| compound | theory | remark | result |
|---|---|---|---|
| P6/mmm YSi2(10-11) on Fm-3m TiN(100), fit 2 | r²SCAN+rVV10 | - | W_sep 1.06 J m-2; smallest cross-interface atomic separation 1.89 Å; Φ(film) − Φ(substrate) 1.32 eV |
| Ti3AlN(110) (Pm-3m)/TlBiS2(10-14) (R-3m) interface | r²SCAN+rVV10 | this method failed a lab check: work of separation | W_sep 3.28 J m-2 |
| TiN(100) (Fm-3m)/KZnF3(100) (Pm-3m) interface, coincidence cell 2 | r²SCAN+rVV10 | this method failed a lab check: work of separation | W_sep 1.24 J m-2 |
| NbFeSb(110) (F-43m)/Sr2In2O5(100) (Ima2) interface, coincidence cell 2 | r²SCAN+rVV10 | - | W_sep 2.11 J m-2; smallest cross-interface atomic separation 1.88 Å; interfacial dipole -0.830 eV |
| Tm(10-10) (P63/mmc)/PrSF(001) (P4/nmm) interface | r²SCAN+rVV10 | this method failed a lab check: work of separation | W_sep 1.58 J m-2 |
| MnTe(11-20) (P63/mmc)/CdSe(10-10) (P63mc) interface | r²SCAN+rVV10 | - | W_sep 0.694 J m-2; smallest cross-interface atomic separation 2.60 Å; interfacial dipole -0.0113 eV |
| Pmmn RuB2(001) on I4/mmm K2MgH4(001), fit 2 | r²SCAN+rVV10 | this method failed a lab check: work of separation | W_sep 0.942 J m-2 |
| Fm-3m NaBr(100) on Fm-3m PbSe(100) | r²SCAN+rVV10 | - | W_sep 0.505 J m-2; smallest cross-interface atomic separation 3.03 Å; interfacial dipole -0.449 eV |
| Bi2O2Se(103) (I4/mmm)/SiS2(110) (Ibam) interface | r²SCAN+rVV10 | - | W_sep 0.213 J m-2; smallest cross-interface atomic separation 2.77 Å; interfacial dipole 0.173 eV |
| P-31m SrSb2O6(11-20) on Pm-3m SrMnO3(111) | r²SCAN+rVV10 | - | W_sep 2.58 J m-2; smallest cross-interface atomic separation 1.85 Å; interfacial dipole 2.19 eV |
| Fddd InOF(101) on F-43m ZrCoBi(110) | r²SCAN+rVV10 | - | W_sep 2.25 J m-2; smallest cross-interface atomic separation 1.98 Å; interfacial dipole 1.15 eV |
| MgTiO3(0001) (R-3)/AlSb(111)B (F-43m) interface | r²SCAN+rVV10 | - | W_sep 1.51 J m-2; smallest cross-interface atomic separation 1.81 Å; interfacial dipole -2.46 eV |
| Ibam Na3AgO2(112) on F-43m GaAs(110) | r²SCAN+rVV10 | - | W_sep 1.11 J m-2; smallest cross-interface atomic separation 1.86 Å; interfacial dipole -2.29 eV |
| ZrSiSe(001) (P4/nmm)/Cu2CdSiTe4(110) (I-42m) interface | r²SCAN+rVV10 | this method failed a lab check: work of separation | W_sep 0.307 J m-2 |
| MoSe2(0001) (P63/mmc)/GeS(100) (Pnma) interface | r²SCAN+rVV10 | - | W_sep 0.398 J m-2; smallest cross-interface atomic separation 3.42 Å; interfacial dipole 0.00569 eV |
| Ga7Te10(01-12) (R32)/PbS(110) (Fm-3m) interface | r²SCAN+rVV10 | - | W_sep 0.573 J m-2; smallest cross-interface atomic separation 2.25 Å; interfacial dipole 1.10 eV |
| Fm-3m BaTe(100) on I-42m Zr3GeO8(001) | r²SCAN+rVV10 | - | W_sep 0.756 J m-2; smallest cross-interface atomic separation 2.81 Å; interfacial dipole -0.800 eV |
| ZrRu(110) (Pm-3m)/HoRh(110) (Pm-3m) interface | r²SCAN+rVV10 | - | W_sep 4.19 J m-2; smallest cross-interface atomic separation 2.78 Å; Φ(film) − Φ(substrate) 0.400 eV |
| Cu3Sn(100) (Pmmn)/TiSi2(001) (Fddd) interface | r²SCAN+rVV10 | - | W_sep 2.56 J m-2; smallest cross-interface atomic separation 2.40 Å; Φ(film) − Φ(substrate) 1.10 eV |
| P-4m2 Ga2AsP(112) [zincblende (110)] on F-43m ScPtSb(110) | r²SCAN+rVV10 | - | W_sep 1.26 J m-2; smallest cross-interface atomic separation 2.43 Å; interfacial dipole 0.419 eV |
| Fm-3m Ag(100) on Fm-3m CsH(100) | r²SCAN+rVV10 | this method failed a lab check: work of separation | W_sep 0.516 J m-2 |
| Mg3Sb2(0001) (P-3m1)/TiO2(112) (I41/amd) interface | r²SCAN+rVV10 | - | W_sep 0.981 J m-2; smallest cross-interface atomic separation 1.96 Å; interfacial dipole -1.60 eV |
| ZnGa2Se4(100) (I-4)/Rh2O3(100) (Pbcn) interface | r²SCAN+rVV10 | - | W_sep 0.792 J m-2; smallest cross-interface atomic separation 2.36 Å; interfacial dipole 1.30 eV |
| CaO2(001) (I4/mmm)/Ag2GeO3(001) (P212121) interface | r²SCAN+rVV10 | - | W_sep 0.752 J m-2; smallest cross-interface atomic separation 2.25 Å; interfacial dipole -1.27 eV |
| MgWO4(110) (P2/c)/InP(110) (F-43m) interface | r²SCAN+rVV10 | - | W_sep 0.457 J m-2; smallest cross-interface atomic separation 2.15 Å; interfacial dipole -0.267 eV |
| Y2C3(110) (I-43d)/Cr2AlC(10-10) (P63/mmc) interface | r²SCAN+rVV10 | - | W_sep 2.26 J m-2; smallest cross-interface atomic separation 1.86 Å; Φ(film) − Φ(substrate) -1.78 eV |
| C2 BaTi2O5(001) on C2/c Bi2Se3O10(110) | r²SCAN+rVV10 | - | W_sep 0.501 J m-2; smallest cross-interface atomic separation 1.73 Å; interfacial dipole -1.18 eV |
| Ba3W2O9(01-12) (R-3c)/AlNbO4(110) (C2/m) interface | r²SCAN+rVV10 | - | W_sep 1.16 J m-2; smallest cross-interface atomic separation 1.88 Å; interfacial dipole -1.63 eV |
| Na(110) (Im-3m)/TaP(101) (I41md) interface, coincidence cell 2 | r²SCAN+rVV10 | - | W_sep 1.82 J m-2; smallest cross-interface atomic separation 2.70 Å; Φ(film) − Φ(substrate) -2.67 eV |
| K2O(111) (Fm-3m)/Li2Te(111) (Fm-3m) interface, coincidence cell 2 | r²SCAN+rVV10 | - | W_sep 0.695 J m-2; smallest cross-interface atomic separation 1.71 Å; interfacial dipole -1.20 eV |
| BeSe(110) (F-43m)/TiO2(101) (I41/amd) interface | r²SCAN+rVV10 | - | W_sep 1.29 J m-2; smallest cross-interface atomic separation 1.59 Å; interfacial dipole 0.727 eV |
| P-3m1 Ge2As2Te5(0001) on P63/mmc BaAgSb(0001) | r²SCAN+rVV10 | - | W_sep 0.565 J m-2; smallest cross-interface atomic separation 3.32 Å; interfacial dipole 2.98 eV |